First-principles data

BEEF-vdW (VASP) gives O₂ on the tungsten (110) surface at an oxygen coverage of 3/8 monolayer (oxygen placed next to the pair) a ΔE‡(O₂ dissociation) of 0.00 eV, a dissociative ΔE_ads of O₂ of -7.08 eV and a work function of the surface before the arrival of O₂ of 5.32 eV.

BEEF-vdW (Quantum ESPRESSO) gives O₂ on +4%-strained, adsorbate-free Co(0001) a ΔE‡(O₂ dissociation) of 0.00 eV, a dissociative ΔE_ads of O₂ of -5.01 eV and a work function of the surface before the arrival of O₂ of 4.90 eV.